Relaxed structures from a DFT study of these cases:
- an O vacancy with added H near the interface of amorphous ZrO2 on amorphous SiO2
- an O vacancy near the interface of amorphous ZrO2 on amorphous SiO2

They can include metastable forms and reference structures, such as a clean host or a free molecule. Learned potentials proposed many of the starting structures, and made any amorphous part.

A periodic cell (HO149Si35Zr40, net moment 1 μB), relaxed in HSE06:
225
Lattice="11 0 0 0 11 0 0 0 24.5741" pbc="T T T"
O 7.054 3.645 0.138
Si 8.044 2.339 0.223
Zr 8.068 7.356 0.153
Zr 3.28 10.718 0.295
O 0.768 8.63 0.487
O 1.22 3.266 0.587
O 7.094 1.195 0.936
Zr 4.354 7.569 0.961
O 9.354 2.785 1.1
Zr 10.639 4.661 1.174
O 8.76 5.735 1.349
O 6.266 8.017 1.301
Zr 10.796 10.234 1.291
O 1.567 0.232 1.353
O 9.042 8.673 1.491
Zr 7.334 10.066 1.565
O 3.972 0.83 1.916
O 3.418 9.236 1.947
O 9.136 0.143 2.053
Zr 2.26 2.119 2.119
O 0.614 5.924 2.376
O 4.199 3.29 2.465
O 3.429 6.671 2.52
Zr 5.698 1.91 2.697
O 7.432 2.929 2.964
Zr 7.841 4.919 3.015
O 0.246 9.082 3.024
O 5.879 10.793 2.953
O 0.299 1.687 3.076
Zr 9.344 1.916 3.17
O 9.826 4.164 3.242
Zr 1.698 7.638 3.344
O 1.802 3.657 3.448
O 7.656 9.238 3.435
O 5.898 5.413 3.482
Zr 3.872 4.945 3.641
Zr 9.416 8.293 3.624
Zr 3.722 10.455 3.571
O 2.62 1.067 4.006
O 8.258 6.626 4.068
Zr 0.363 5.053 4.415
O 8.313 0.616 4.473
O 10.963 7.117 4.616
O 2.776 8.795 4.572
O 5.465 1.7 4.667
O 2.229 6.011 4.686
Zr 6.726 10.216 4.93
Zr 1.189 2.08 5.071
O 10.022 2.435 5.279
O 7.555 4.413 5.315
O 4.728 10.226 5.256
O 3.936 3.913 5.387
Zr 6.6 6.312 5.428
O 6.21 8.276 5.469
O 9.34 8.957 5.564
O 0.342 0.244 5.691
O 4.58 6.329 5.674
O 1.299 3.944 5.89
O 10.137 5.303 6.121
Zr 9.301 0.438 6.219
Zr 4.228 8.407 6.252
Zr 4.535 2.218 6.374
Zr 8.905 3.712 6.543
Zr 9.923 7.274 6.642
O 2.507 1.678 6.699
Zr 2.841 5.224 6.679
O 7.413 10.679 6.803
O 7.911 6.636 7.02
Zr 1.052 10.143 7.178
O 8.452 1.886 7.294
O 0.672 8.148 7.29
O 2.987 9.824 7.259
O 4.975 0.607 7.585
O 3.237 7.053 7.617
O 6.027 2.893 7.654
O 10.05 10.434 7.876
O 3.504 3.732 8.023
O 5.157 8.767 8.023
O 1.298 5.521 8.079
O 0.136 2.939 8.208
Zr 6.846 0.972 8.335
O 8.88 4.309 8.5
O 5.674 5.755 8.549
Zr 1.947 2.266 8.633
O 1.309 0.291 8.823
O 9.834 6.758 8.8
Zr 7.78 6.049 9.036
Zr 1.722 7.357 9.045
Zr 3.979 10.466 9.003
Zr 10.837 4.623 9.242
Zr 5.23 3.894 9.328
Zr 4.853 7.444 9.468
O 3.554 1.463 9.651
O 3.144 8.723 9.681
O 6.051 10.496 9.692
O 8.492 1.006 9.769
O 0.402 8.835 9.896
Zr 10.273 10.69 9.859
O 6.936 7.624 9.976
O 6.083 2.177 10.185
O 3.323 6.22 10.191
O 7.028 4.527 10.286
O 1.456 3.563 10.429
O 0.773 6.13 10.559
Zr 8.076 2.815 10.709
O 9.025 9.265 10.776
Zr 10.204 7.553 10.884
O 9.885 3.72 10.964
O 10.975 0.959 11.134
O 4.077 3.815 11.093
Zr 7.009 9.437 11.064
O 5.071 8.436 11.422
O 3.887 10.723 11.467
Zr 4.245 1.787 11.586
Zr 2.524 5.112 11.607
Zr 0.292 2.659 12.005
H 8.749 6.548 12.261
Si 4.136 9.4 12.343
O 7.297 10.856 12.372
O 2.426 2.03 12.536
O 8.019 2.351 12.594
O 0.119 7.584 12.641
O 5.533 1.687 13.058
O 7.18 8.191 13.149
O 2.858 8.742 13.093
Si 7.065 1.196 13.227
O 0.927 4.385 13.177
O 3.414 5.893 13.232
Si 8.284 7.077 13.588
O 5.125 9.769 13.613
O 0.313 1.891 13.872
Si 1.855 1.492 13.99
O 2.046 10.924 14.116
Si 10.98 7.563 14.23
Si 6.085 8.692 14.314
O 7.632 5.859 14.399
O 9.581 4.192 14.482
O 9.388 7.806 14.494
Si 2.252 9.391 14.463
Si 0.18 4.589 14.634
Si 4.265 6.046 14.582
O 5.29 7.33 14.604
O 7.453 0.92 14.77
O 5.029 4.627 14.819
O 0.368 6.169 14.917
O 0.857 8.729 14.888
O 2.74 2.218 15.103
Si 8.343 4.759 15.375
O 7.001 9.393 15.454
O 3.248 9.271 15.728
Si 7.643 10.841 15.933
O 7.168 3.797 15.96
O 0.641 3.874 16.008
O 3.44 6.289 15.974
Si 5.55 3.904 16.177
O 4.888 2.451 16.48
O 9.186 10.875 16.452
Si 3.336 2.004 16.584
O 9.061 5.465 16.628
O 0.252 1.438 17.039
O 3.033 0.505 17.068
O 6.829 0.274 17.249
Si 3.309 9.934 17.199
Si 0.838 2.947 17.311
O 5.03 4.809 17.434
Si 4.172 6.194 17.421
O 2.438 2.915 17.578
Si 9.969 0.649 17.652
O 5.288 7.335 17.677
O 4.758 9.853 17.82
Si 8.899 5.72 18.204
O 2.374 9.084 18.201
O 9.108 1.798 18.438
Si 6.133 10.381 18.377
O 7.603 6.573 18.462
O 3.071 6.479 18.571
O 0.107 3.465 18.666
O 10.177 6.536 18.729
Si 6.408 7.527 18.825
O 6.96 9.046 18.768
O 10.358 10.58 18.806
O 8.669 4.33 18.979
Si 9.641 3.09 19.269
Si 2.587 7.877 19.27
O 5.946 0.272 19.692
O 1.187 7.61 19.952
Si 10.652 7.226 20.099
O 5.883 7.115 20.299
Si 9.877 10.201 20.31
O 3.624 8.345 20.44
O 9.847 8.594 20.435
O 8.402 10.768 20.625
Si 6.986 0.488 20.895
O 9.627 2.853 20.883
O 7.167 2.071 21.061
O 10.457 6.161 21.308
Si 4.709 7.526 21.333
O 10.905 10.885 21.363
Si 8.334 2.834 21.868
O 3.949 6.234 21.938
O 6.313 10.902 22.225
O 7.796 4.301 22.267
O 5.402 8.447 22.493
Si 0.434 0.302 22.824
O 1.004 1.835 22.824
O 1.06 7.496 22.757
O 5.209 4.19 22.946
Si 10.694 6.57 22.86
O 2.614 4.065 23.008
Si 3.881 5.109 23.119
Si 6.116 9.699 23.25
O 1.726 10.248 23.152
O 8.562 2.038 23.275
Si 6.692 4.595 23.426
O 9.453 7.44 23.366
Si 1.612 8.64 23.714
Si 1.971 2.772 23.754
O 10.859 5.35 23.908
O 6.767 6.127 23.85
O 7.493 9.333 24.031
O 10.432 10.982 24.019
O 3.181 8.582 24.099
O 3.075 1.76 24.376
O 3.917 5.898 24.521
O 5.219 10.235 24.496

A periodic cell (HO149Si35Zr40, net moment 1 μB), relaxed in HSE06:
225
Lattice="11 0 0 0 11 0 0 0 24.5741" pbc="T T T"
O 7.035 3.72 0.086
Zr 8.04 7.384 0.132
Si 7.987 2.402 0.214
Zr 3.309 10.795 0.257
O 0.762 8.769 0.535
O 1.216 3.292 0.573
Zr 4.322 7.608 0.928
O 7.022 1.291 0.951
O 9.295 2.833 1.103
Zr 10.611 4.657 1.18
O 6.23 8.023 1.217
O 1.623 0.308 1.286
O 9.017 8.768 1.393
Zr 10.798 10.425 1.359
O 8.719 5.905 1.546
Zr 7.248 10.118 1.489
O 3.974 0.913 1.916
O 3.42 9.296 1.934
O 9.008 0.168 2.012
Zr 2.225 2.135 2.119
O 0.662 5.88 2.315
O 3.443 6.713 2.517
O 4.159 3.402 2.575
Zr 5.653 1.987 2.761
O 0.164 1.469 2.955
O 7.371 3.052 3.025
O 0.193 9.15 2.99
O 5.841 10.823 2.972
Zr 9.248 1.916 3.147
Zr 7.892 5.019 3.242
O 9.812 4.158 3.252
Zr 1.655 7.684 3.277
O 7.509 9.122 3.296
Zr 9.325 8.297 3.399
O 1.554 3.499 3.471
Zr 3.729 10.482 3.555
Zr 3.978 5.095 3.749
O 5.963 5.507 3.723
O 2.532 1.025 3.973
O 8.182 0.613 4.404
Zr 0.384 5.02 4.373
O 8.341 6.681 4.382
O 10.919 7.144 4.419
O 2.737 8.788 4.541
O 5.316 1.719 4.683
O 2.189 6.013 4.66
Zr 6.708 10.083 4.89
Zr 1.125 2 5.07
O 9.999 2.35 5.234
O 9.225 9.119 5.306
O 4.71 10.162 5.262
O 3.854 3.909 5.413
O 7.644 4.438 5.531
O 6.168 8.167 5.551
O 4.466 6.311 5.668
O 0.284 0.176 5.755
Zr 6.531 6.214 5.784
O 1.244 3.902 5.891
O 10.172 5.341 6.045
Zr 9.204 0.391 6.132
Zr 9.812 7.345 6.228
Zr 4.134 8.379 6.236
Zr 4.441 2.214 6.423
O 2.424 1.657 6.702
Zr 9.1 3.664 6.655
Zr 2.73 5.179 6.694
O 7.293 10.69 6.741
O 8.085 6.795 7.146
O 8.388 1.87 7.236
O 0.412 8.055 7.205
Zr 0.825 10.095 7.319
O 2.775 9.69 7.449
O 4.875 0.56 7.622
O 3.18 7.006 7.6
O 5.909 2.879 7.687
O 9.796 10.359 7.826
O 3.416 3.708 8.04
O 5.087 8.743 7.994
O 1.185 5.562 8.111
O 0.048 3.082 8.163
O 5.834 5.761 8.161
Zr 6.768 0.988 8.298
Zr 1.835 2.262 8.627
O 8.852 4.286 8.568
O 0.904 0.488 8.77
Zr 1.656 7.453 8.923
Zr 7.781 6.027 9.024
Zr 4.009 10.345 9.051
Zr 5.115 3.991 9.364
Zr 10.856 4.657 9.415
Zr 4.896 7.349 9.434
O 3.35 1.271 9.64
O 9.702 6.465 9.635
O 0.454 9.065 9.625
O 8.412 1.129 9.733
O 6.077 10.455 9.684
O 3.199 8.491 9.795
Zr 10.094 10.802 9.821
O 6.931 7.568 9.942
O 3.871 5.744 10.079
O 5.973 2.204 10.167
O 6.897 4.614 10.295
O 1.391 3.518 10.445
O 1.164 6.203 10.621
Zr 7.978 2.887 10.707
O 9.019 9.268 10.718
Zr 10.54 7.776 10.984
O 4.001 3.608 11.149
O 9.831 3.712 11.059
Zr 7.043 9.378 11.073
O 10.813 0.909 11.248
O 5.134 8.3 11.429
O 3.904 10.556 11.414
Zr 4.205 1.643 11.54
Zr 2.623 5.051 11.598
Zr 0.256 2.598 12.06
Si 4.206 9.275 12.341
O 7.37 10.859 12.307
H 9.074 6.522 12.36
O 2.379 1.86 12.516
O 7.878 2.4 12.578
O 0.353 7.803 12.772
O 5.465 1.533 13.042
O 7.337 8.145 13.125
Si 7.028 1.155 13.192
O 1.015 4.32 13.182
O 3.501 5.888 13.18
O 2.962 8.686 13.187
O 5.263 9.704 13.534
Si 8.464 7.066 13.608
O 0.321 1.863 13.935
Si 1.854 1.407 14.008
O 1.993 10.838 14.186
Si 0.12 7.578 14.335
Si 6.21 8.636 14.271
O 7.759 5.867 14.405
O 9.647 4.138 14.487
Si 4.347 6.031 14.536
O 9.52 7.828 14.55
Si 0.251 4.534 14.63
O 5.401 7.285 14.552
Si 2.365 9.341 14.556
O 7.468 0.883 14.724
O 5.09 4.604 14.78
O 0.428 6.114 14.889
O 2.78 2.149 15.084
O 1.05 8.615 15.125
Si 8.42 4.736 15.377
O 7.091 9.347 15.425
O 3.451 9.317 15.751
O 7.222 3.792 15.946
O 3.511 6.303 15.915
Si 7.662 10.824 15.904
O 0.696 3.848 16.02
Si 5.603 3.902 16.151
O 4.932 2.456 16.453
O 9.186 10.896 16.47
Si 3.386 1.994 16.569
O 9.13 5.429 16.643
O 3.113 0.507 17.101
O 0.288 1.418 17.062
O 6.768 0.238 17.173
Si 3.37 9.937 17.241
Si 0.886 2.925 17.324
O 5.075 4.821 17.394
Si 4.228 6.213 17.372
O 2.488 2.903 17.567
O 5.353 7.346 17.624
Si 9.99 0.649 17.667
O 4.745 9.817 18.005
O 2.35 9.074 18.147
Si 8.937 5.71 18.213
Si 6.171 10.375 18.377
O 9.137 1.802 18.454
O 3.12 6.5 18.513
O 7.628 6.551 18.457
O 0.156 3.448 18.68
O 10.198 6.545 18.743
O 7.036 9.05 18.726
Si 6.452 7.54 18.793
O 10.363 10.576 18.821
O 8.717 4.329 19.002
Si 2.602 7.88 19.225
Si 9.688 3.088 19.287
O 6.029 0.309 19.66
O 1.23 7.574 19.944
Si 10.688 7.228 20.111
O 5.898 7.166 20.267
Si 9.9 10.208 20.333
O 3.63 8.38 20.386
O 9.905 8.603 20.46
O 8.421 10.751 20.67
Si 7.022 0.512 20.894
O 9.671 2.856 20.902
O 7.209 2.093 21.04
O 10.491 6.174 21.329
Si 4.708 7.57 21.288
O 10.912 10.924 21.378
Si 8.359 2.858 21.864
O 3.94 6.281 21.89
O 7.809 4.33 22.218
O 6.287 10.953 22.206
O 5.37 8.499 22.459
Si 0.436 0.365 22.834
O 1.011 1.896 22.804
O 1.038 7.541 22.827
O 5.202 4.24 22.877
Si 10.673 6.614 22.879
O 2.599 4.129 22.988
Si 3.878 5.159 23.072
Si 6.107 9.733 23.215
O 1.724 10.311 23.15
O 8.538 2.072 23.282
O 9.425 7.488 23.344
Si 6.689 4.64 23.357
Si 1.983 2.823 23.733
O 6.784 6.171 23.764
Si 1.582 8.721 23.752
O 10.774 5.388 23.938
O 10.446 0.083 24.047
O 7.484 9.359 23.978
O 3.166 8.652 24.093
O 3.114 1.82 24.319
O 3.923 5.946 24.475
O 5.26 10.277 24.504

A periodic cell (HO149Si35Zr40, charge -1), relaxed in HSE06:
225
Lattice="11 0 0 0 11 0 0 0 24.5741" pbc="T T T"
O 7.045 3.642 0.114
Si 8.045 2.345 0.209
Zr 8.051 7.361 0.165
Zr 3.272 10.719 0.312
O 0.759 8.627 0.501
O 1.204 3.272 0.593
O 7.102 1.195 0.916
Zr 4.336 7.56 0.984
O 9.345 2.791 1.099
Zr 10.617 4.668 1.176
O 6.245 8.022 1.301
Zr 10.784 10.232 1.302
O 1.548 0.236 1.36
O 8.737 5.737 1.354
O 9.031 8.675 1.5
Zr 7.333 10.082 1.577
O 3.957 0.837 1.931
O 3.429 9.25 1.949
O 9.13 0.148 2.065
Zr 2.244 2.125 2.136
O 0.598 5.921 2.376
O 4.176 3.294 2.482
O 3.407 6.676 2.541
Zr 5.678 1.919 2.72
O 7.418 2.926 2.959
Zr 7.82 4.922 3.031
O 0.228 9.093 3.036
O 5.877 10.808 2.962
O 0.285 1.697 3.084
Zr 9.331 1.921 3.187
O 9.808 4.166 3.244
Zr 1.672 7.638 3.367
O 7.641 9.242 3.441
O 1.79 3.663 3.464
O 5.874 5.408 3.487
Zr 3.712 10.46 3.588
Zr 3.845 4.945 3.675
Zr 9.402 8.299 3.653
O 2.599 1.067 4.016
O 8.237 6.631 4.069
Zr 0.339 5.058 4.426
O 8.306 0.617 4.489
O 10.954 7.123 4.612
O 2.756 8.808 4.571
O 5.434 1.715 4.679
O 2.207 6.015 4.705
Zr 6.721 10.208 4.948
Zr 1.173 2.086 5.091
O 10.008 2.445 5.288
O 7.542 4.409 5.301
O 4.724 10.224 5.262
O 3.903 3.912 5.411
Zr 6.578 6.309 5.442
O 6.194 8.27 5.47
O 9.306 8.953 5.586
O 0.319 0.251 5.693
O 4.562 6.32 5.694
O 1.266 3.953 5.903
O 10.106 5.319 6.114
Zr 9.285 0.442 6.25
Zr 4.208 8.401 6.277
Zr 4.509 2.217 6.406
Zr 8.885 3.717 6.552
O 2.479 1.677 6.711
Zr 2.8 5.227 6.719
Zr 9.896 7.273 6.698
O 7.4 10.674 6.821
O 7.864 6.606 7.033
Zr 1.057 10.155 7.177
O 8.423 1.892 7.3
O 0.659 8.171 7.3
O 2.987 9.831 7.25
O 4.952 0.601 7.599
O 3.186 7.056 7.628
O 5.998 2.881 7.682
O 10.057 10.446 7.894
O 3.469 3.725 8.04
O 5.138 8.742 8.028
O 1.249 5.524 8.105
O 0.121 2.94 8.221
Zr 6.828 0.951 8.373
O 8.871 4.327 8.488
O 5.628 5.742 8.588
Zr 1.922 2.261 8.67
O 1.333 0.273 8.835
O 9.799 6.814 8.765
Zr 3.962 10.468 9.028
Zr 7.751 6.042 9.067
Zr 1.656 7.366 9.092
Zr 10.789 4.612 9.283
Zr 5.201 3.873 9.358
Zr 4.812 7.441 9.494
O 3.54 1.462 9.678
O 3.11 8.732 9.675
O 6.022 10.47 9.701
O 8.457 1.004 9.782
Zr 10.294 10.611 9.891
O 6.902 7.615 9.968
O 0.383 8.819 9.967
O 6.04 2.146 10.227
O 3.257 6.235 10.214
O 7 4.472 10.26
O 1.442 3.537 10.45
O 0.71 6.088 10.587
H 8.938 5.925 10.724
Zr 8.043 2.773 10.754
O 9.001 9.245 10.76
O 9.88 3.606 10.958
Zr 10.136 7.466 11.037
O 4.051 3.816 11.121
Zr 7.017 9.411 11.105
O 10.977 0.902 11.166
O 5.04 8.422 11.431
O 3.887 10.72 11.51
Zr 4.245 1.777 11.616
Zr 2.486 5.107 11.636
Zr 0.293 2.607 12.028
O 7.274 10.913 12.33
Si 4.155 9.397 12.388
O 2.419 2.007 12.56
O 7.988 2.382 12.654
O 0.271 7.631 12.662
O 5.508 1.694 13.115
O 7.217 8.256 13.085
O 0.925 4.366 13.191
O 3.39 5.916 13.233
O 2.889 8.742 13.153
Si 7.043 1.204 13.255
Si 8.473 7.139 13.286
O 5.171 9.754 13.634
O 0.319 1.865 13.908
Si 1.864 1.478 14.022
O 7.735 5.916 14.145
Si 10.99 7.597 14.244
O 2.075 10.919 14.177
Si 6.163 8.658 14.288
O 9.41 7.862 14.465
Si 2.275 9.382 14.518
O 9.611 4.205 14.557
Si 4.278 6.069 14.559
O 5.345 7.306 14.565
Si 0.197 4.612 14.656
O 7.463 0.882 14.778
O 4.992 4.626 14.784
O 0.388 6.188 14.924
O 0.887 8.729 14.958
O 2.76 2.218 15.121
Si 8.327 4.911 15.263
O 7.04 9.35 15.466
O 3.283 9.272 15.779
O 7.181 3.907 15.866
Si 7.663 10.799 15.933
O 0.685 3.894 16.029
O 3.495 6.347 15.973
Si 5.576 3.936 16.128
O 4.948 2.469 16.448
O 9.204 10.859 16.462
Si 3.401 2.018 16.582
O 8.896 5.712 16.555
O 0.298 1.426 17.025
O 3.151 0.52 17.099
O 6.818 0.232 17.234
Si 3.344 9.94 17.24
Si 0.891 2.936 17.306
O 5.045 4.809 17.407
Si 4.26 6.235 17.399
Si 10.016 0.631 17.639
O 2.49 2.91 17.584
O 5.467 7.287 17.631
O 4.768 9.768 17.911
Si 8.915 5.754 18.153
O 2.357 9.145 18.244
O 9.152 1.762 18.44
Si 6.158 10.351 18.388
O 3.193 6.578 18.566
O 0.171 3.423 18.68
O 10.248 6.488 18.682
O 8.723 4.287 18.785
O 7.706 6.57 18.755
O 7.019 9.044 18.795
O 10.417 10.567 18.796
Si 6.467 7.526 18.875
Si 9.676 3.085 19.222
Si 2.606 7.921 19.285
O 5.98 0.269 19.687
O 1.218 7.546 19.938
Si 10.674 7.194 20.063
O 5.814 7.16 20.306
Si 9.915 10.186 20.29
O 9.887 8.577 20.391
O 3.577 8.405 20.505
O 8.443 10.763 20.61
O 9.617 2.92 20.845
Si 7.026 0.48 20.883
O 7.191 2.065 21.048
O 10.448 6.159 21.296
Si 4.668 7.562 21.363
O 10.927 10.867 21.364
Si 8.34 2.861 21.848
O 3.916 6.26 21.962
O 7.771 4.317 22.242
O 6.356 10.895 22.214
O 5.391 8.461 22.52
Si 0.431 0.294 22.833
O 0.994 1.832 22.834
O 1.031 7.511 22.759
O 5.191 4.206 22.933
Si 10.668 6.578 22.85
O 2.599 4.067 23.014
Si 3.862 5.117 23.128
O 1.724 10.247 23.171
O 8.585 2.072 23.258
Si 6.115 9.717 23.258
Si 6.678 4.603 23.414
O 9.42 7.441 23.355
Si 1.601 8.637 23.727
Si 1.958 2.774 23.766
O 10.835 5.361 23.905
O 6.755 6.13 23.851
O 10.42 10.971 24.018
O 3.17 8.57 24.114
O 7.481 9.344 24.052
O 3.063 1.765 24.388
O 3.904 5.886 24.539
O 5.204 10.282 24.475

A periodic cell (O149Si35Zr40, charge +2), relaxed in r2SCAN:
224
Lattice="11 0 0 0 11 0 0 0 24.5741" pbc="T T T"
Zr 8.112 7.386 0.079
O 7.063 3.677 0.231
Si 8.049 2.352 0.277
Zr 3.294 10.71 0.276
O 0.819 8.623 0.501
O 1.271 3.256 0.568
Zr 4.391 7.534 0.934
O 7.068 1.21 0.956
O 9.374 2.794 1.133
Zr 10.7 4.649 1.177
O 8.818 5.737 1.264
O 6.304 8.029 1.281
Zr 10.797 10.247 1.276
O 1.589 0.244 1.393
O 9.069 8.685 1.446
Zr 7.306 10.045 1.504
O 3.955 0.837 1.924
O 9.125 0.156 2.045
O 3.398 9.195 1.953
Zr 2.265 2.153 2.113
O 0.598 5.983 2.392
O 4.197 3.302 2.463
O 3.452 6.638 2.513
Zr 5.71 1.903 2.601
Zr 7.855 4.93 2.873
O 5.847 10.741 2.894
O 7.441 2.939 2.976
O 0.259 9.108 3.023
O 0.306 1.68 3.099
Zr 9.32 1.911 3.192
O 9.814 4.176 3.258
Zr 1.723 7.658 3.284
O 1.75 3.696 3.427
O 7.647 9.214 3.383
O 5.926 5.407 3.454
Zr 3.705 10.448 3.55
Zr 9.425 8.314 3.595
Zr 3.896 4.949 3.674
O 8.3 6.583 4.015
O 2.749 1.173 4.156
Zr 0.313 5.098 4.425
O 8.303 0.605 4.48
O 5.583 1.63 4.576
O 2.765 8.803 4.583
O 2.225 6.025 4.703
O 10.967 7.16 4.653
Zr 6.714 10.216 4.857
Zr 1.113 2.105 5.048
O 4.7 10.281 5.26
O 9.92 2.429 5.354
O 3.812 3.809 5.403
Zr 6.646 6.295 5.376
O 6.169 8.276 5.401
O 7.485 4.384 5.458
O 9.286 9.013 5.542
O 0.241 0.231 5.57
O 4.618 6.226 5.685
O 1.204 3.946 5.911
Zr 4.342 1.955 6.08
O 10.08 5.315 6.157
Zr 4.234 8.377 6.239
Zr 9.245 0.459 6.26
Zr 8.867 3.736 6.642
Zr 9.965 7.34 6.608
Zr 2.772 5.216 6.662
O 2.27 1.558 6.756
O 7.349 10.711 6.771
O 7.917 6.733 7.016
Zr 1.119 10.256 7.064
O 2.978 9.746 7.236
O 0.719 8.252 7.272
O 5.742 2.8 7.434
O 4.772 0.546 7.502
O 8.465 1.891 7.548
O 3.301 7.004 7.648
O 10.164 10.452 7.876
O 5.153 8.781 8.005
O 3.295 3.754 8.082
O 1.269 5.538 8.117
Zr 6.626 0.986 8.211
O 0.009 3.008 8.313
Zr 1.84 2.315 8.688
O 8.691 4.302 8.69
O 9.973 6.775 8.677
O 1.519 0.221 8.93
O 5.857 5.561 9.013
Zr 1.698 7.376 9.03
Zr 3.788 10.532 9.014
Zr 7.9 6.26 9.053
Zr 5.039 3.729 9.18
Zr 10.735 4.761 9.333
Zr 4.861 7.487 9.48
O 8.267 0.326 9.7
O 3.688 1.678 9.679
O 6.933 7.889 9.712
O 3.166 8.71 9.732
O 5.759 10.788 9.704
Zr 10.38 10.489 9.84
O 6.579 2.534 9.869
O 0.5 8.773 10.057
O 3.329 6.203 10.162
Zr 8.569 2.349 10.319
O 1.443 3.538 10.508
O 0.8 6.147 10.659
Zr 7.163 9.7 10.668
O 10.53 1.242 10.775
O 8.835 6.15 10.832
O 9.153 9.185 10.84
O 9.873 3.747 10.988
O 4.152 3.804 11.145
Zr 10.231 7.478 11.164
O 5.204 8.534 11.393
Zr 2.531 5.101 11.542
O 3.728 10.75 11.484
Zr 4.106 1.8 11.696
Zr 0.209 2.687 12.076
O 8.209 2.05 12.257
Si 4.183 9.436 12.287
O 7.291 10.611 12.374
O 2.288 1.955 12.588
O 5.667 1.658 12.871
Si 7.171 1.071 13.037
O 10.799 7.596 13.026
O 2.99 8.707 13.123
O 3.212 5.881 13.231
O 0.686 4.339 13.268
O 7.493 8.016 13.354
O 5.189 9.816 13.578
O 0.152 1.657 13.818
Si 1.71 1.352 14.039
Si 6.081 8.578 14.018
O 1.998 10.799 14.156
O 5.221 7.278 14.322
O 9.325 4.367 14.508
Si 4.15 6.047 14.512
Si 2.471 9.324 14.548
O 7.518 0.795 14.614
Si 0.031 7.589 14.605
Si 10.956 4.585 14.712
O 4.902 4.628 14.757
Si 8.197 7.819 14.832
O 2.583 2.138 15.117
O 1.226 8.502 15.104
O 0.215 6.112 15.173
O 9.659 8.258 15.215
O 7.759 6.372 15.331
O 7.16 9.131 15.38
Si 8.28 4.848 15.654
O 3.527 9.38 15.78
O 7.027 3.871 15.95
O 3.395 6.406 15.909
Si 7.6 10.814 15.861
O 0.417 3.696 15.971
Si 5.414 3.943 16.143
O 4.767 2.486 16.432
Si 3.228 2.012 16.597
O 9.031 10.885 16.579
O 6.469 0.102 16.938
O 9.166 4.973 16.98
O 3.02 0.52 17.141
O 0.162 1.367 17.141
Si 0.703 2.907 17.345
Si 3.331 9.957 17.294
O 4.902 4.855 17.389
Si 4.113 6.275 17.365
O 2.313 2.941 17.557
O 5.271 7.396 17.556
Si 9.871 0.621 17.777
O 2.28 9.068 18.134
O 4.62 9.865 18.225
Si 6.117 10.363 18.335
Si 8.838 5.59 18.426
O 7.512 6.459 18.353
O 3.047 6.532 18.543
O 9.021 1.778 18.571
O 7.018 9.035 18.597
O 0.011 3.454 18.713
Si 6.398 7.529 18.718
O 10.059 6.543 18.817
O 10.245 10.496 18.868
Si 2.53 7.909 19.258
Si 9.605 3.049 19.429
O 8.608 4.318 19.386
O 6.233 0.399 19.531
O 1.129 7.636 19.931
O 5.854 7.202 20.202
Si 10.621 7.208 20.161
Si 9.87 10.149 20.411
O 3.548 8.35 20.457
O 9.802 8.546 20.571
O 8.442 10.753 20.836
Si 7.033 0.521 20.911
O 9.707 2.729 21.026
O 7.191 2.101 21.144
O 10.522 6.09 21.333
Si 4.689 7.538 21.285
O 10.995 10.836 21.355
O 4.001 6.199 21.882
Si 8.381 2.811 21.964
O 6.178 10.892 22.122
O 7.893 4.294 22.382
O 5.393 8.424 22.47
Si 0.479 0.295 22.815
O 1.036 1.829 22.811
O 1.138 7.471 22.752
Si 10.784 6.532 22.867
O 2.653 4.049 22.964
O 5.259 4.168 22.954
Si 3.922 5.09 23.077
Si 6.098 9.703 23.191
O 1.769 10.245 23.176
O 8.552 1.985 23.357
O 9.545 7.423 23.354
Si 6.722 4.6 23.473
Si 2.019 2.762 23.72
Si 1.657 8.623 23.719
O 10.959 5.321 23.92
O 6.755 6.143 23.867
O 7.505 9.35 23.937
O 10.457 10.982 24.001
O 3.232 8.572 24.088
O 3.122 1.746 24.348
O 3.926 5.88 24.486
O 5.258 10.239 24.496
